{"formula": "reaction C2* → 2 C* on Si-terminated HfSi(210) (axes b < c < a)", "xc": "r2SCAN+rVV10//rev-vdW-DF2", "remark": "not checked against measurements; the surface itself rearranges", "ΔE_rxn (species adsorbed separately) [eV]": 1.08}
{"formula": "Cu", "sg": "Fm-3m, cubic", "case": "palladium as a solute on the (100) face, (9 -1 1) vicinal without reconstruction, Pd adatoms on 11.4 Å wide terraces separated by steps running along [011], Pd–Pd spacing 7.6 Å parallel to the steps", "xc": "PBEsol", "height relative to the unrelaxed terrace [Å]": 1.63, "nearest Pd–Cu separation [Å]": 2.46}
{"formula": "bulk GaAs (F-43m) in which 3.12% of the arsenic sites are occupied by chlorine (impurity density 6.9×10²⁰ cm⁻³)", "case": "periodic impurities in the neutral charge state, lattice vectors from r2SCAN before doping, defect point group C_2v, SOC off", "xc": "TASK on r2SCAN geometries", "remark": "not checked against measurements", "L-valley energy relative to the conduction band minimum in the undoped host [eV]": 0.337, "Δ(E_L − E_c) of the L conduction valley on doping [eV]": -0.091}
{"formula": "Ge_Si in the vicinity of the Si4O5N2/Si(001) interface", "case": "site with 1 N and 3 O neighbors in amorphous Si4O5N2, 1.4 Å away from interface 2", "xc": "TASK", "remark": "one site in one model; shallow levels aren't counted", "stable charge state throughout the Si band gap [e]": 0.00}
{"formula": "amorphous Si3N4 surface terminated with 4.3 NH2 and 4.3 NH groups per nm²", "case": "band of the antisymmetric C-H stretch of CH3 bonded to N (the highest in wavenumber of 3 such; 2 modes per cell) at the reacting site after the step N-H* + Hf(NMe2)4 → N-Hf(NMe2)3* + HNMe2, 1.2 nm² supercell", "xc": "r2SCAN+rVV10", "remark": "one small patch, and a learned potential made the glass; the product may have lower forms", "average length of the stretching bonds [Å]": 1.090, "Cartesian IFC between the bonded atoms in the bond direction [eV/Å²]": 30.3}
{"formula": "reaction of MoO2Cl2 with HBr to form MoO2BrCl and HCl in the gas phase", "xc": "ωB97X-D3(BJ)", "d(Mo–Br) of the new bond in the first product [Å]": 2.39, "Mayer bond order of the first product's new molybdenum–bromine bond": 1.02, "q_Mo (Hirshfeld, product 1) [e]": 0.86, "length of the new hydrogen–chlorine bond in the second reaction product [Å]": 1.28, "BO_Mayer(H–Cl) of the new bond in product 2": 0.99}
{"formula": "P21/c ZrO2 with 12.5% of the cations replaced by Al, charge-balanced by O vacancies at 3.12% site concentration", "case": "in-plane cell vectors of the polar phase's (111) plane scaled by +2% biaxial strain, own orientation of lowest energy, one special quasi-random Zr28Al4O62 cell", "xc": "PBEsol", "remark": "not checked against measurements", "computed VBM–CBM gap (counting any defect levels) [eV]": 3.51}
{"formula": "As substituting for Si at the Σ3 (112)[1-10] symmetric tilt grain boundary in diamond-cubic Si", "case": "substitutional on Si, 0.9 Å off the boundary plane, supercell charge 0, area per solute 1.45 nm²", "xc": "r²SCAN", "remark": "not checked against measurements; a carrier is delocalized, so it depends on the cell's size", "solute segregation energy, referenced to a substitutional site in bulk Si (negative values favour segregation) [eV]": -0.07}
{"formula": "bare Co(0001)", "case": "surface Co atom (bonded to 9 Co, and to I of the adsorbate; 0.1 Å above the adsorbate-free surface's top heavy atom; one of 4 alike) beside intact adsorbed SiH2I2, coverage 1.19 per nm²", "xc": "r2SCAN on r2SCAN+rVV10 geometries", "remark": "at best metastable, as a reacted form is lower", "ground-state q_Bader(Co) [e]": -0.01, "final-state Bader charge of Co, including the core-hole charge [e]": -0.09, "Co atomic spin moment (ground state) [Bohr magnetons]": 1.76, "local spin moment of Co in the presence of the core hole [Bohr magnetons]": 0.46}
{"formula": "interstitial O near the interface of amorphous HfO2 on amorphous In2O3", "case": "1.1 Å into the amorphous In2O3 from interface 2, bonded to 2 In + 1 O at charge +2, bonded to 1 Hf + 3 In at charge -2", "xc": "HSE06", "remark": "one site in one model; the defect moves or rebonds away from this site; its depth differs with its charge", "integrated spin density in charge state +2 [Bohr magnetons]": 0.00, "nearest-neighbor distance of the O atom, to O, charge state +2 [Å]": 1.426, "IAO partial charge on O (charge state +2) [e]": -0.44}
{"formula": "α-cristobalite SiO2(101) with a single-silanol density of 4.9 nm⁻²", "case": "band of the O-H stretch of weakly hydrogen-bonded OH bonded to Si (the higher in wavenumber of 2 such; 2 modes per cell) at the reacting site before the step O-H* + Mo(NMe2)4 → O-Mo(NMe2)3* + HNMe2, 1.6 nm² supercell", "xc": "r2SCAN+rVV10", "remark": "such values missed their lab check in r2SCAN+rVV10; rough for a hydrogen-bonded group", "anharmonic frequency (Morse estimate) [cm-1]": 3582}
{"formula": "monoclinic HfO2", "case": "Ba_Hf-Ta_Hf, M_tot = 1 μ_B at q = -2, M_tot = 2 μ_B at q = -3", "xc": "HSE06 + one-dimensional multiphonon theory", "remark": "the spin is unsure; the pair isn't bound at some charges; such values missed their lab check badly, and real capture can be far faster", "σ_n (direct multiphonon, 300 K, q = -2) [cm²]": 2.5e-21, "σ_n (direct multiphonon, 150 K, q = -2) [cm²]": 1.3e-23, "σ_n (direct multiphonon, 450 K, q = -2) [cm²]": 3.2e-20, "direct multiphonon electron capture coefficient at 300 K for the defect in charge state -2 [cm³/s]": 2.3e-14, "E_a of the electron capture cross section around 300 K, defect initially in charge state -2 [eV]": 0.18}
{"formula": "Re", "sg": "P6_3/mmc, hexagonal", "case": "isolated [2-1-10] nanowire with a diameter of 0.45 nm, made, 3 atoms per unit cell", "xc": "PBEsol + non-self-consistent spin-orbit coupling on rescaled r2SCAN geometries", "remark": "functionals differ widely on its moments", "density of states at the Fermi level [states/(eV atom)]": 1.69}
{"formula": "insertion channel of the gas-phase SiCl2 + SiH(CH3)3 reaction leading to CH3SiH(CH3)SiCl2CH3", "xc": "ωB97X-D3(BJ)", "length of the first reactant's silicon–carbon bond undergoing reaction [Å]": 1.87, "Mayer bond order of the reacting Si-C bond in the first reactant": 1.11, "Hirshfeld charge of Si in the first reactant [e]": 0.36}
{"formula": "bixbyite Y2O3", "case": "Bi_Y defect, Y site in a shell of 6 O, mean radius 2.28 Å, charge states -1 and -2 with net moments of 1 μB and 0 μB respectively, the -2 state being metastable", "xc": "DD-r2SCAN", "remark": "one charge is never the lowest (negative U); the host also self-traps holes; such values missed their lab check", "PL FWHM (0 K, hole capture, initial charge -2) [eV]": 0.43}
{"formula": "sphalerite (ZnS)", "case": "V_Zn-V_Zn, charge -2, atom: S with 1 S at 2.13 Å and 2 Zn at 2.38 Å, 1.7 Å from the defect", "xc": "r²SCAN", "S Bader charge q (ground state) [e]": -0.41, "Bader charge difference Δq of S (defective minus pristine crystal) [e]": 0.53}
{"formula": "non-crystalline Ga2O3", "case": "Ga atom (bonded to 5 O at 1.87 to 2.16 Å), no defects, quench #7", "xc": "HSE06 on r2SCAN geometries", "remark": "such values missed their lab check; a learned potential made the glass", "nuclear quadrupole coupling constant C_Q of ⁷¹Ga [MHz]": -20.9}
{"formula": "amorphous InGaZnO_x (In/Ga/Zn molar ratio 1/3/2)", "case": "O atom (bonded to 2 Ga and 2 Zn; 3.22 Å from the defect) at an O vacancy holding one H (charge -1; as H on metal; the missing O was bonded to 2 Ga and 1 Zn; nearest metals Ga at 1.5 Å, Ga at 1.6 Å, Zn at 2.0 Å, Ga at 3.5 Å and Zn at 3.5 Å)", "xc": "r²SCAN", "remark": "such values missed their lab check; a learned potential made the glass; metals trap two of the electrons, and in HSE06 such forms are almost never as stable as charge +1", "¹⁷O NMR quadrupolar coupling parameter C_Q [MHz]": 2.27, "quadrupolar asymmetry parameter η_Q": 0.22}
{"formula": "C1 Ta2", "sg": "P-3m1, trigonal", "case": "Rh_Ta defect", "xc": "optB86b-vdW on r2SCAN geometries", "remark": "not checked against measurements", "heat of solution of rhodium (references: bulk Rh and bulk Ta) [eV]": 1.80}
{"formula": "amorphous InGaZnO_x (In/Ga/Zn molar ratio 10/1/1)", "case": "Zn atom (bonded to 4 O; 3.68 Å from the defect) at an O vacancy holding two H (charge 0; as two H on metals; the missing O was bonded to 2 Ga and 1 Zn; nearest metals Ga at 1.6 Å, Ga at 2.1 Å, Zn at 2.1 Å, Ga at 3.2 Å and In at 3.5 Å)", "xc": "r²SCAN", "remark": "not checked against measurements; a learned potential made the glass; includes a lasting rearrangement of the glass; with the core hole its sign may differ", "initial-state ΔBE(Zn 1s) vs. the Zn mean in the defect-free film [eV]": -0.21, "ΔE_B(Zn 1s, initial state) with respect to the same site in the defect-free cell [eV]": -0.61}
{"formula": "clean (110) surface of molybdenum", "case": "band of the Al-C stretch of CH3 bonded to Al and Mo (mixed with the Mo-C stretch of CH3 bonded to Al and Mo; one mode per cell) at the reacting site after the step AlMe3 → AlMe2* + Me*, 1.1 nm² supercell", "xc": "rev-vdW-DF2", "remark": "not checked against measurements; the product may have lower forms", "IR band intensity per simulation cell (electric field along the surface normal) [km/mol]": 2.9}
{"formula": "rutile GeO2", "sg": "P42/mnm", "case": "Ga on Ge's site next to Ga on Ge's site, charge 0, spin 1, about Cs symmetry, nucleus: O with 3 Ge at 1.89 to 1.90 Å, 2.61 Å from the atom with the most spin, mean of 2 alike", "xc": "r2SCAN on HSE06 geometries", "e²qQ/h for ¹⁷O [MHz]": 7.25, "site spin magnetisation (Voronoi-cell integration) [electrons]": 0.041}
{"formula": "Ge(100)-(2×1):H with one H per dimer atom", "case": "etch step (*Ge)Ge(OH)3 + HF(g) → *GeH + GeF(OH)3(g) (HF breaking the last Ge-Ge back bond; once the site has reacted with 2 H2O), 1.28 nm² supercell", "xc": "r2SCAN+rVV10", "Ge-F distance at the transition state (a bond that the reaction forms) [Å]": 2.23, "Ge-H distance at the transition state (a bond that the reaction forms) [Å]": 1.81, "fluorine–hydrogen separation in the transition state for the bond that breaks [Å]": 1.36, "TS bond distance of the Ge–Ge bond cleaved in the reaction [Å]": 2.84, "lower limit of the transition-state imaginary vibrational frequency [cm-1]": 1015}
{"formula": "bulk GaAs (F-43m) in which 3.12% of the gallium sites are occupied by calcium (impurity density 6.9×10²⁰ cm⁻³)", "case": "periodic charge-neutral doping, pristine r2SCAN lattice constants, SOC not included", "xc": "r²SCAN", "remark": "not checked against measurements", "rigid-band Fermi energy measured downward from the valence band edge of the dopant-free host at matched hole density [eV]": 0.225, "density of states at E_F with the host bands unperturbed and E_F shifted to give the same hole concentration [per eV per cm³]": 4.7e+21}